Ba₉Te₂Se [No. 12]; AM05 (remark: doubtful: it includes the strain energy of another functional's geometry); enthalpy of mixing ΔH_mix from the R3̄m end members Ba₃Se and Ba₃Te 3.285 meV atom⁻¹
Ba9TeSe2 [C2/m]; AM05 (remark: doubtful: it includes the strain energy of another functional's geometry); enthalpy of mixing ΔH_mix from the R3̄m end members Ba₃Se and Ba₃Te 2.906 meV atom⁻¹